1. slab model of the tetragonal Hf0.5Zr0.5O2 (112) surface (P42/nmc, free-standing, 8 cation layers), indexed with a = 3.6 Å, b = 3.6 Å, c = 5.2 Å, alternating Hf/Zr planes, -1.5% in-plane biaxial strain, unpassivated: r2SCAN+rVV10 (remark: not checked against measurements) ⟨d_M–O⟩ for surface μ_2-O 2.03 angstrom, average Bader charge on surface O atoms bonded to 2 cations -1.26 e, ⟨d_M–O⟩ for surface μ_3-O 2.11 angstrom, average Bader charge on surface O atoms bonded to 3 cations -1.31 e